Computed values

[PET-OMat-S (machine-learned potential)] Mo3CrN4 (molybdenum chromium nitride) [P-3m1], neutral vacancy on the Cr sublattice, 32-atom host supercell, chemical potentials taken from the elemental phases: E_form = -0.15 eV
[PET-OMAD-S (machine-learned potential)] Ru [Fm-3m], neutral interstitial N atom, 27-atom host supercell, chemical potentials taken from the elemental phases: E_form = 0.55 eV
[PET-MAD-S 1.6+D3(BJ) (machine-learned potential)] SiGe7 [Cmm2], neutral Si antisite on the Ge site (site 2 of 4), 32-atom supercell at -1% equibiaxial strain parallel to (110), Si-rich growth conditions: E_form = 0.01 eV
[PET-OMat-S (machine-learned potential)] NbS2 (niobium sulfide), neutral vacancy on the Nb sublattice in a sheet, 36-atom supercell, S-rich conditions: E_form = 2.41 eV
[PBEsol] rock-salt PbTe [Fm-3m], neutral Pb vacancy, 32-atom cell, Te-rich (remark: doubtful): E_form = 1.37 eV
[revPBE] MoSSe [P-6m2], neutral Se antisite on the S site, 24-atom host supercell, chemical potentials taken from the elemental phases (remark: doubtful: it includes the strain energy of another functional's geometry): E_form = 0.36 eV
[revPBE] SnGe7 (tin germanide) [Amm2], neutral vacancy on the Sn sublattice, 32-atom supercell, Sn-rich conditions (remark: doubtful: it includes the strain energy of another functional's geometry): E_form = 1.17 eV
[LDA] La2Cl3I3 [Amm2], neutral O interstitial, 24-atom cell, from the pure elements: E_form = -0.84 eV
[PBE] Rh-Co-Pt-Al compound RhCoPtAl3 [P4mm], neutral vacancy on the Al sublattice (next to 4 Pt and 4 Rh), 24-atom host supercell, chemical potentials taken from the elemental phases: E_form = 1.67 eV
[PET-OMAD-S (machine-learned potential)] In3AlAs4 [R3m], neutral As-on-In antisite (site 3 of 3), 32-atom cell, from the pure elements: E_form = 1.52 eV
[MACE-MPA-0 (machine-learned potential)] MgZnO2 (magnesium zinc oxide) [R-3m], neutral Zn antisite on the Mg site, 28-atom host supercell, chemical potentials taken from the elemental phases: E_form = 2.80 eV
[PET-OMAD-S (machine-learned potential)] Sn4S7Se [R3m], neutral vacancy on the S sublattice (site 3 of 3), 24-atom host supercell, chemical potentials taken from the elemental phases: E_form = 1.63 eV
[PET-OMat-S (machine-learned potential)] BC2N [Pmm2], neutral vacancy on the C sublattice (next to 2 B and 2 C), 32-atom host supercell, chemical potentials taken from the elemental phases: E_form = 4.79 eV
[r2SCAN] WSTe [P-6m2], neutral W-on-Te antisite (site 2 of 2), 36-atom cell, from the pure elements (remark: doubtful: it includes the strain energy of another functional's geometry): E_form = 3.79 eV
[MACE-MPA-0 (machine-learned potential)] In4Te2SeS [P3m1], neutral vacancy on the Te sublattice (site 2 of 2), 32-atom host supercell, chemical potentials taken from the elemental phases (remark: doubtful: it includes the strain energy of another functional's geometry): E_form = 1.43 eV
[MACE-MPA-0+D3(BJ) (machine-learned potential)] SnSi2C3 [P3m1], neutral vacancy on the Si sublattice (site 2 of 2), 24-atom host supercell, chemical potentials taken from the elemental phases: E_form = 5.59 eV
[PBE] HfZrTi2N4 (hafnium zirconium titanium nitride) [Pmmm], neutral vacancy on the Hf sublattice, 32-atom host supercell, chemical potentials taken from the elemental phases (remark: doubtful: it includes the strain energy of another functional's geometry): E_form = 3.91 eV
[LDA] InAlN2 (indium aluminum nitride) [I-42d], neutral Al antisite on the In site, 32-atom host supercell, chemical potentials taken from the elemental phases: E_form = -2.58 eV
[r2SCAN] SiGe [Ama2], neutral vacancy on the Si sublattice (next to 1 Ge and 3 Si), 32-atom supercell, Ge-rich conditions (remark: doubtful: a label or description may not fit the structure that was computed): E_form = 2.78 eV
[PBEsol] LiAlO2 (lithium aluminum oxide) [P4_12_12], neutral vacancy on the O sublattice, 32-atom host supercell, chemical potentials taken from the elemental phases: E_form = 6.27 eV
[BLYP] Li-Ag compound LiAg [P3m1], neutral vacancy on the Ag sublattice (site 2 of 2), 36-atom supercell, Ag-rich conditions (remark: doubtful: it includes the strain energy of another functional's geometry): E_form = 0.64 eV
[PBEsol] Ta-Nb-Ru compound TaNbRu6 [P4/mmm], neutral Nb antisite on the Ta site, 32-atom host supercell, chemical potentials taken from the elemental phases: E_form = 0.19 eV
[PBE] Ge5Si3 [P3m1], neutral vacancy on the Si sublattice (site 2 of 3), 32-atom supercell, Si-rich conditions: E_form = 2.07 eV
[LDA] orthorhombic SiSe2 [Ibam], neutral Se vacancy, 36-atom cell, Si-rich (remark: doubtful: it includes the strain energy of another functional's geometry): E_form = 1.51 eV